{"formula": "bilayer of a-HfO₂ on top of a-InGaZn₄O₇", "case": "Ga atom (bonded to 3 O at 1.86 to 1.92 Å and 1 N at 1.87 Å; bonded to the added N; 0.6 Å into the amorphous InGaZn4O7 from the interface) at an O vacancy with added N (charge -1; 0.9 Å into the amorphous InGaZn4O7 from the interface) in a stack", "xc": "HSE06 hybrid DFT", "remark": "one small model of the interface", "ground-state IAO charge of Ga [e]": 0.83}
{"formula": "amorphous InGaZnO4 (cooled at 3 K/ps)", "case": "O atom (bonded to 1 In, 1 Ga and 2 Zn; 3.85 Å from the defect) at interstitial H (charge +1; as a hydroxyl; nearest metals Ga at 2.4 Å, Zn at 2.5 Å, In at 2.9 Å, Zn at 3.0 Å and Ga at 3.3 Å)", "xc": "HSE06 on r2SCAN geometries", "remark": "such values missed their lab check; a learned potential made the glass", "¹⁷O quadrupole coupling constant (C_Q) [MHz]": -3.69}
{"formula": "COOH adsorbate on the Rh(211) slab with a pre-existing adlayer of 1.7 Cp rings/nm²", "case": "1.78 nm² cell", "xc": "optB88-vdW//rev-vdW-DF2", "remark": "the same calculation in rev-vdW-DF2 missed its lab check on clean surfaces; the search may have missed a lower arrangement of the layer; the clean surface's cell may differ in width", "change in adsorbate binding energy from the clean surface (positive = weakened, negative = strengthened) [eV]": -0.11}
{"formula": "amorphous In-Ga-Zn oxide (In:Ga:Zn = 2:1:3)", "case": "Zn atom (bonded to 4 O; 3.42 Å from the defect) at an O vacancy (charge 0; the missing O was bonded to 2 In and 2 Zn; nearest metals In at 1.6 Å, Zn at 1.8 Å, In at 2.3 Å, Zn at 2.5 Å and Zn at 3.4 Å)", "xc": "HSE06 on r2SCAN geometries", "remark": "such values missed their lab check; a learned potential made the glass", "zinc-67 quadrupolar coupling C_Q [MHz]": 18.6}
{"formula": "dissociation of aqueous [Cu(CH₂N₅)₂(H₂O)₃] into H⁺ and [Cu(CH₂N₅)₂(OH)(H₂O)₂]⁻", "case": "ligand, in any protonation state: 5-aminotetrazolate", "xc": "ωB97M-V/SMD//B3LYP-D4 with no outer waters and a literature proton hydration energy", "remark": "this method missed its lab check; the method's mean absolute error on like measurements is 4.1 log units", "pK_a at 25 °C": 7.3, "standard reaction free energy ΔG° at 25 °C [kJ mol⁻¹]": 41.5}
{"formula": "homogeneous gas-phase protolytic reaction between SiH₂Cl₂ and CH₃C(O)OH producing SiHCl₂OC(CH₃)(O) and H₂", "xc": "ωB97M-V//ωB97X-D3(BJ)", "ΔH_rxn at 298 K [kJ mol⁻¹]": -84.6, "Gibbs free energy change for the reaction at 100 °C and 1 bar [kJ mol⁻¹]": -67.9, "Gibbs free energy change for the reaction at 200 °C and 1 bar [kJ mol⁻¹]": -63.4, "Gibbs free energy change for the reaction at 300 °C and 1 bar [kJ mol⁻¹]": -59.2, "Gibbs free energy change for the reaction at 400 °C and 1 bar [kJ mol⁻¹]": -55.2}
{"formula": "carbon", "sg": "Fd3̄m, cubic", "case": "Cl on a lattice site (ClC), net spin 1 μB at charge +2 and 2 μB at charge +1", "xc": "HISS", "remark": "the spin is unsure; the carrier changes its orbital on the way; such barriers missed their lab check, and real ones can be far lower", "classical hole-capture energy barrier from the crossing of the configuration-coordinate curves, initial charge +1 [eV]": 2.40, "Marcus barrier for valence-band hole capture by the +1 charge state [eV]": 0.16}
{"formula": "zircon-type hafnium silicate", "case": "Si–Y defect pair (SiHf–YHf), charge 0, spin 1/2, about Cs symmetry, nucleus: Hf with 8 O at 2.08 to 2.29 Å, 4.13 Å from the atom with the most spin", "xc": "r2SCAN on HSE06 geometries", "remark": "a lower, rearranged state exists", "Voronoi atomic spin population ρ [electrons]": 0.000}
{"formula": "amorphous oxide of In and Zn in the atomic ratio 1:1", "case": "O atom (bonded to 2 In and 2 Zn; 3.81 Å from the defect) (the lower in shift of 2 such) at interstitial H (charge -1; as a hydroxyl; nearest metals In at 2.6 Å, In at 2.7 Å, In at 3.2 Å, In at 3.2 Å and In at 3.4 Å)", "xc": "r2SCAN meta-GGA", "remark": "not checked against measurements; a learned potential made the glass; it may ionize in a larger cell; metals trap two of the electrons, and in HSE06 such forms are almost never as stable as charge +1; without the cell's charged background, about 0.2 eV higher per unit of positive charge; with the core hole its sign may differ", "O 1s BE shift (initial state only) vs. mean O BE of the defect-free film [eV]": -0.03, "initial-state chemical shift of the O 1s XPS binding energy from the same atom's defect-free value [eV]": -0.04}
{"formula": "gallium nitride", "case": "Ca–Be defect pair (Ca(Ga)–Beᵢ), in its lowest form at each charge", "xc": "r2SCAN meta-GGA", "remark": "not checked against measurements", "lowest eigenvalue of the elastic dipole tensor in charge state +1, with the Fermi level at the VBM (positive for lattice expansion) [eV]": 18.8, "middle principal elastic dipole moment at charge +1, Fermi level at VBM (sign convention: positive expands the crystal) [eV]": 19.1, "largest eigenvalue of the defect force-dipole tensor at charge +1, with the Fermi level at the valence band edge (positive when the defect expands the lattice) [eV]": 24.9}
{"formula": "silicon", "case": "Bi–N defect pair (Bi(Si)–Nᵢ), charge +1, spin 1/2, about Cs symmetry, nucleus: Si with 4 Si at 2.34 to 2.36 Å, 3.73 Å from the atom with the most spin, mean of 2 alike", "xc": "PBEsol on HSE06 geometries", "remark": "sensitive to the k-mesh", "Voronoi atomic spin population ρ [electrons]": 0.023}
{"formula": "1H-MoS₂ monolayer (free-standing) with one upper-face S replaced by O, plus one Br atom", "case": "where it lands from above", "xc": "r2SCAN+rVV10", "remark": "within the noise", "highest harmonic vibrational frequency of the guest (sheet fixed) [cm⁻¹]": 77, "2nd highest guest harmonic frequency in the rigid-sheet approximation [cm⁻¹]": 44, "3rd largest harmonic wavenumber from the guest-only partial Hessian (sheet fixed) [cm⁻¹]": 33}
{"formula": "second transition state in the aqueous cleavage of the Si-P bond of Si(OH)3-PH2 (a cluster model of phosphorus-doped silicon) by HF2⁻", "case": "3 further explicit waters, etchant at 1 mol/L, associative path; at this point: Si-P breaks", "xc": "ωB97M-V/SMD//B3LYP-D4", "Wiberg index of the scissile Si–P bond to the leaving group": 0.31, "intrinsic atomic orbital partial charge on the central silicon atom [e]": 1.87, "IAO charge q(P) of the leaving atom [e]": -0.55}
{"formula": "beta-gallium oxide", "sg": "C2/m, monoclinic", "case": "C–C defect pair (CO–CO), charge +1, spin 1/2, on the O site with 3 Ga at a mean 1.91 Å and the O site with 3 Ga at a mean 1.91 Å, about Ci symmetry", "xc": "HSE06 hybrid DFT", "total carbon spin population [electrons]": 0.47, "total gallium spin population [electrons]": 0.33, "total oxygen spin population [electrons]": 0.20}
{"formula": "amorphous oxide of In and Zn in the atomic ratio 2:1", "case": "O atom (bonded to 3 In and 1 Zn; 2.74 Å from the defect) at an O vacancy holding one H (charge -1; as H on metal; the missing O was bonded to 3 In; nearest metals In at 1.8 Å, In at 2.1 Å, In at 2.7 Å, In at 3.5 Å and In at 3.6 Å)", "xc": "LAK on r2SCAN geometries", "remark": "such values missed their lab check; a learned potential made the glass; it may ionize in a larger cell; metals trap two of the electrons, and in HSE06 such forms are almost never as stable as charge +1", "¹⁷O quadrupole coupling constant (C_Q) [MHz]": 2.96}
{"formula": "Zn-on-Al substitutional defect near the amorphous Al₂O₃/amorphous In₃GaZn₂O₈ heterointerface", "case": "0.3 Å into the amorphous In3GaZn2O8 from interface 1, at a site bonded to 5 O", "xc": "TASK", "remark": "one site in one model; one charge is only metastable; the glass itself may hold the carrier; involves a charge at which the stack's own anions bond to each other; not converged with the cell's size; the same calculation in HSE06 missed its lab check", "(+1/0) charge transition level above the VBM of amorphous In₃GaZn₂O₈ [eV]": -0.32, "(+1/-1) charge transition level above the VBM of amorphous In₃GaZn₂O₈ [eV]": -0.13}
{"formula": "α-cristobalite SiO2(101) with 4.9 single silanols per nm²", "case": "C atom (in C12H31GaN3; bonded to 3 H and C; C-C 1.53 Å; one of 5 alike) of reacted Ga(NEt2)3 (turned into C12H31GaN3 (with H from the slab, on O)), coverage 0.61 per nm²", "xc": "r2SCAN ΔSCF on r2SCAN+rVV10 geometries", "remark": "not checked against measurements; other products may be lower", "core-level C 1s binding-energy shift (relative to C bonded to 3 H and C in gaseous Ga(NEt2)3) [eV]": 0.25, "initial-state part of the C 1s shift (relative to C bonded to 3 H and C in gaseous Ga(NEt2)3) [eV]": 0.72, "final-state (screening) part of the C 1s shift (relative to C bonded to 3 H and C in gaseous Ga(NEt2)3) [eV]": -0.47}
{"formula": "hydrogen interstitial defect in amorphous Ga-Sn-Zn oxide of metal composition Ga:Sn:Zn = 1:2:4", "case": "charge -1, as a hydroxyl whose O is bonded to Sn at 2.08 Å, Sn at 2.08 Å, with the next O 2.45 Å from H", "xc": "r2SCAN meta-GGA", "remark": "a learned potential made the glass; this method's wavenumbers just missed their lab check", "ω(O-H), harmonic stretch [cm⁻¹]": 3607, "R_O-H [Å]": 0.974, "Bader charge of H [e]": 0.62}
{"formula": "amorphous oxide of Ga and Zn in the atomic ratio 1:1", "case": "Ga atom (bonded to 4 O; 3.99 Å from the defect) at interstitial H (charge -1; as H on metal; nearest metals Ga at 1.5 Å, Zn at 2.1 Å, Ga at 2.7 Å, Zn at 2.9 Å and Ga at 3.1 Å)", "xc": "r2SCAN meta-GGA", "remark": "not checked against measurements; a learned potential made the glass; usually not the lowest form at this charge; includes a lasting rearrangement of the glass; without the cell's charged background, about 0.2 eV higher per unit of positive charge; with the core hole its sign may differ", "Ga 1s BE shift (initial state only) vs. mean Ga BE of the defect-free film [eV]": 0.18, "initial-state chemical shift of the Ga 1s XPS binding energy from the same atom's defect-free value [eV]": -0.21}
{"formula": "ordered Hf₀.₅Zr₀.₅O₂", "sg": "Pc, monoclinic", "case": "Sc–W defect pair (ScHf–WHf), polar orthorhombic phase, Hf and Zr in alternate (001) planes, charge 0, spin 1/2, about C1 symmetry, nucleus: Hf with 7 O at 2.03 to 2.26 Å, 3.8 Å from the atom with the most spin", "xc": "PBEsol on HSE06 geometries", "remark": "hardly checked against measurements for such a metal; the isotropic part lacks core polarization", "¹⁷⁷Hf isotropic hyperfine parameter a_iso [MHz]": 3.49, "¹⁷⁷Hf dipolar HFC A_dip (A∥ = A_iso + 2A_dip) [MHz]": 0.37}
{"formula": "barium-doped Hf₀.₅Zr₀.₅O₂, antipolar orthorhombic phase (Pbca), 3.12% of cation sites doped, 1.56% of oxygen sites vacant as compensation", "case": "clamped to the polar phase's (111) plane at +1% biaxial strain, in its own lowest orientation, one quasi-random Zr16Hf15BaO63 cell", "xc": "HSE06 on r2SCAN+rVV10 geometries", "remark": "not checked against measurements", "theoretical Eg (counting any defect levels) [eV]": 5.47}
{"formula": "wurtzite-structure AlN with 8.33% of its cation sites occupied by Fe", "case": "stress-free, one quasi-random Al44Fe4N48 cell", "xc": "GGA-PBEsol", "remark": "the same calculation in HSE06 missed its lab check", "theoretical Eg (counting any defect levels) [eV]": 0.59}
{"formula": "hafnium diboride", "sg": "P6/mmm, hexagonal", "case": "migration of the Mn interstitial", "xc": "optB86b-vdW on r2SCAN geometries", "remark": "not checked against measurements", "migration energy in the (001) plane [eV]": 1.50, "barrier to long-range 3D migration [eV]": 1.97, "energy of the true interstitial relative to the lowest-energy configuration, in which it occupies a host site [eV]": 1.05, "direct interstitial hopping barrier (no intermediate substitutional configuration) [eV]": 0.45}
{"formula": "silicon impurity at the CSL Σ5 (210)[001] symmetric tilt boundary in fcc aluminum", "case": "one solute atom per 0.89 nm²", "xc": "RPBE", "remark": "only its sign in r2SCAN was checked against measurements", "ΔW_sep per solute atom (Rice-Wang), solute at the most stable site of either fracture surface, negative for embrittlement [eV]": -0.20}